Within transition-state theory on HSE06-D3(BJ)//r2SCAN+rVV10, the reaction RuO4 → RuO4* (in which the surface's Si-N bond parts) at a full inhibitor layer of butyltrihydroxysilane (bound by Si(nBu)(OH)3 + NH2* → SiC4H11O3* + NH3; 3.4 per nm²) on amorphous Si3N4 surface with 4.3 NH2 nm⁻² and 4.3 NH nm⁻² (1.16 nm² cell, gas at 10 Pa) (remark: not checked against measurements; a structure isn't fully relaxed; from a constrained structure, not a true saddle; its edge-sharing tetrahedra may be unusually reactive; its electronic state is in doubt; one patch of a glass that a learned potential made; the final products' energy is unknown; the slab has a lower form; with estimated vibrations) is found to have a log10 of the site-normalized net reaction rate in s⁻¹ at 150 °C, with competing channels neglected of -26.7, a log10 of the site-normalized net reaction rate in s⁻¹ at 250 °C, with competing channels neglected of -21.4 and a log10 of the site-normalized net reaction rate in s⁻¹ at 350 °C, with competing channels neglected of -17.7.
The reaction [C4H10O3P]H* + MoCl5 → [C4H10O3P]MoCl4* + HCl at a full inhibitor layer of butylphosphonic acid (bound by BuPO3H2 + OH* → PC4H10O3* + H2O; 3.3 per nm²) on OH-terminated amorphous HfO2 (6.7 OH nm⁻²) (1.19 nm² cell, gas at 10 Pa) was studied in transition-state theory on rev-vdW-DF2//r2SCAN+rVV10 (remark: not checked against measurements; an unconfirmed saddle; one patch of a glass that a learned potential made; the separated products may be too high; with estimated vibrations), where its log10 of the site-normalized net reaction rate in s⁻¹ at 250 °C, with competing channels neglected equals -4.3, its log10 of the site-normalized net reaction rate in s⁻¹ at 400 °C, with competing channels neglected equals -3.4 and its log10 of the site-normalized net reaction rate in s⁻¹ at 550 °C, with competing channels neglected equals -2.9.
Within transition-state theory on rev-vdW-DF2//r2SCAN+rVV10, the reaction [C2H3O2]* + Ru(C6H6)(chd) → [C2H3O2]Ru(C6H6)* + chd (Ru(C6H6)(chd) = (benzene)(1,3-cyclohexadiene)ruthenium) at a full inhibitor layer of acetic acid (bound by AcOH + OH* → C2H3O2* + H2O; 3.4 per nm²) on OH-terminated amorphous SiO2 (4.1 OH nm⁻²) (1.45 nm² cell, gas at 10 Pa) (remark: not checked against measurements; from a constrained structure, not a true saddle; one patch of a glass that a learned potential made; the products lie above the transition state; the slab has a lower form; with estimated vibrations) is found to have a log10 of the site-normalized net reaction rate in s⁻¹ at 150 °C, with competing channels neglected of -29.8, a log10 of the site-normalized net reaction rate in s⁻¹ at 250 °C, with competing channels neglected of -24.4 and a log10 of the site-normalized net reaction rate in s⁻¹ at 350 °C, with competing channels neglected of -20.7.
The reaction [C2H3O2]* + Mo(CO)6 → [C2H3O2]Mo(CO)5* + CO at a full inhibitor layer of acetic acid (bound by AcOH → C2H3O2* + ½ H2; 7.4 per nm²) on clean (110) facet of W (1.48 nm² cell, gas at 10 Pa) was studied in transition-state theory on rev-vdW-DF2//r2SCAN+rVV10 (remark: not checked against measurements; with estimated vibrations), where its log10 of the site-normalized net reaction rate in s⁻¹ at 150 °C, with competing channels neglected equals -15.5, its log10 of the site-normalized net reaction rate in s⁻¹ at 250 °C, with competing channels neglected equals -13.0 and its log10 of the site-normalized net reaction rate in s⁻¹ at 350 °C, with competing channels neglected equals -11.3.
Within transition-state theory on optB88-vdW//r2SCAN+rVV10, the reaction [CHO2]* + Mo(CO)6 → [CHO2]Mo(CO)5* + CO at a full inhibitor layer of HCOOH (bound by HCOOH + OH* → CHO2* + H2O; 4.5 per nm²), less one molecule per cell, on OH-terminated amorphous Al2O3 (7.2 OH nm⁻²) (1.11 nm² cell, gas at 10 Pa) (remark: not checked against measurements; an unconfirmed saddle; one patch of a glass that a learned potential made; the slab has a lower form; with estimated vibrations) is found to have a log10 of the site-normalized net reaction rate in s⁻¹ at 150 °C, with competing channels neglected of -7.4, a log10 of the site-normalized net reaction rate in s⁻¹ at 250 °C, with competing channels neglected of -6.1 and a log10 of the site-normalized net reaction rate in s⁻¹ at 350 °C, with competing channels neglected of -5.1.
The reaction [CO2]H* + RuO4 → [CO2]ORuO2(OH)* at a full inhibitor layer of HCOOH (bound by HCOOH → CHO2* + ½ H2; 7.6 per nm²) on clean (0001) facet of Ru (1.57 nm² cell, gas at 10 Pa) was studied in transition-state theory on rev-vdW-DF2//r2SCAN+rVV10 (remark: not checked against measurements; with estimated vibrations), where its log10 of the site-normalized net reaction rate in s⁻¹ at 150 °C, with competing channels neglected equals -0.1, its log10 of the site-normalized net reaction rate in s⁻¹ at 250 °C, with competing channels neglected equals 0.0 and its log10 of the site-normalized net reaction rate in s⁻¹ at 350 °C, with competing channels neglected equals 0.0.